First-principles data

DFT (PBEsol) gives anatase-phase TiO₂ with 2 Bi substituted for Ti and 1 O atom removed in a cell of 12 formula units (most stable configuration found, cell and ions fully relaxed, P1 symmetry, ideal anatase axes (a ≤ b), single-domain response at fixed strain, T = 0 K) (remark: the same calculation in r2SCAN+rVV10 missed its lab check; the anatase cell is partly reconstructed) a static relative permittivity ε_r (lowest principal value) of 21.8, an intermediate principal static dielectric constant of 29.5 and a largest principal static dielectric constant of 33.5.

RPBE predicts that Ti4/Al(111) (lowest total energy among the structures sampled, no cluster-surface reaction) (remark: the same calculation in r2SCAN+rVV10 missed its lab check) has a binding energy per atom relative to isolated adatoms (positive = bound) of 0.93 eV, an energy required to detach a single atom from the cluster onto the bare surface as an isolated adatom of 1.04 eV, an energy per atom relative to the bulk metal of 0.91 eV and a cohesive energy per atom of the adsorbed cluster, including its bonding to the surface, vs. free atoms (positive = bound) of 3.90 eV.

ωB97M-V/C-PCM//B3LYP-D4 predicts that the aqueous oxidation of the Si-As bond of Si(OH)3-AsH2 (a cluster model of arsenic-doped silicon) by H2O2 (3 further explicit waters, etchant at 1 mol/L, multistep oxidation) (remark: this method missed its lab check; in ωB97M-V/SMD it lies below a neighboring minimum, so is no barrier from that side) has a first transition-state free energy with respect to infinitely separated reactants (silicon–oxygen bond formation and hydrogen transfer, 25 °C) of 72.0 kJ/mol and a ΔG‡(TS2, H transfer) measured from the separated reactants at 25 °C of 71.9 kJ/mol.

scalar-relativistic PBE0 predicts that an isolated pair of neutral Al and Rb atoms (lowest electronic state found, classical scattering by the repulsive part of the potential, by centre-of-mass energy) (remark: not checked against measurements) has a transport cross section at 100 eV of 3.91 Å², a transport cross section at 300 eV of 2.11 Å², a transport cross section at 1000 eV of 1.02 Å² and a transport cross section at 3000 eV of 0.465 Å².

scalar-relativistic r2SCAN gives the rhodium–tungsten neutral-atom pair in isolation (lowest electronic state found, relative to the separated-atom limit) (remark: not checked against measurements; lacks spin-orbit coupling, which matters here) an E_int at R = 1.8 Å of -1.287 eV and an E_int at R = 2 Å of -3.170 eV.

CCSD(T) with measured sublimation enthalpies and rev-vdW-DF2's formation energy of the solid predicts that the reaction IrH(PF3)4(g) + SiH2Cl2(g) → IrSi(s) + 4 PF3(g) + 1/2 H2(g) + 2 HCl(g) has a Δ_rH(298 K) of 2.54 eV.

binary-encounter-Bethe (BEB) theory on Hartree-Fock orbitals with an ωB97M-V threshold predicts that gaseous Ga(NEt2)2 (name: bis(diethylamido)gallium) (remark: not checked against measurements) has a maximum total electron ionization cross section σ_max of 28.7 Å² and a position of the maximum in the electron ionisation cross-section of 76 eV.

DFT (r2SCAN) predicts that an Y substitutional on Si in β-Si₃N₄ (charge -1, atom: N with 2 Si at 1.65 Å and 1 Y at 2.10 Å, 2.1 Å from the defect) has a N Bader charge q (ground state) of -2.22 e and a change in N Bader charge relative to the perfect crystal of 0.09 e.